DFT-PBEsol run on α-cristobalite SiO2(101) surface with 4.9 single silanol groups per nm², band of the Si-O stretch of O bonded to Hf and Si (mixed with the antisymmetric Hf-O stretch of O bonded to Hf and Si; the lower in wavenumber of 2 such; one mode per cell) at the reacting site after the step Hf-O-H* + SiMe3(NMe2) → Hf-O-SiMe3* + HNMe2 (earlier: HfCl4 binds at O-H and loses Cl as HCl, then H2O replaces the grafted group's Cl with OH, releasing HCl (three times)), 1.6 nm² cell (remark: another conformer than in r2SCAN+rVV10; the product may have lower forms) finished: average interatomic distance in the bonds that stretch = 1.663 Å